Calculated properties

MS2 gives the α-Ti (0001) surface (9.2 Å film) a density of states within about 0.2 eV of the Fermi energy of 1.559 states/eV per atom. GGA-PBEsol predicts that InGaN2 (P3m1) (under +2.4% of biaxial strain in the (0001) plane (on the ordered crystal's own axes)) has a unit-cell edge length a of 3.435 angstrom and a c of 10.84 angstrom. GGA-PBEsol gives Na4Mg4Sb3P (Cm) an E_f of -0.35 eV atom⁻¹. DFT-LDA predicts that a neutral tellurium-site vacancy (site 3 of 3) in ordered HfSe0.5Te1.5 (#156) (24-atom cell) has a density of states within about 0.4 eV of the Fermi energy of 0.356 states/eV per atom. r²SCAN predicts that TiSn2Se6 (#12) has a density of states within about 0.2 eV of the Fermi energy of 0.186 states/eV per atom. r²SCAN gives the (111) surface of alpha-Sn (Fd-3m) (3.8 Å film, hydrogen-capped) an electron affinity of 4.20 eV. GGA-PBE predicts that a neutral Ca vacancy in CaCu5 (P6/mmm) (36-atom cell, Cu-rich) (remark: doubtful: it includes the strain energy of another functional's geometry) has a defect formation energy of 1.44 eV. GGA-PBE gives Ti2CSn MAX phase a V/N of 15.1 Å³ per atom. r²SCAN gives the ReFe3 (0001) surface (#194) (4.0 Å film) (remark: doubtful) a specific surface energy of 3.12 J/m². GGA-PBEsol predicts that a tin atom occupying a gallium lattice site in InGaZnO4 (#160) (1 in 4) has a unit-cell edge length a of 3.361 angstrom, a c of 25.96 angstrom, a mean distance between the dopant and its 5 nearest neighbours of 2.035 angstrom and a ΔV_atom/V_atom of 3.668 %. PBE+D3(BJ) gives neutral antisite tellurium on the selenium sublattice (site 4 of 4) in ordered InTe0.5Se0.5 (#1) (32-atom cell, from the pure elements) a defect formation energy of 0.39 eV. BLYP gives a sheet of InCl an ionization potential of 5.21 eV.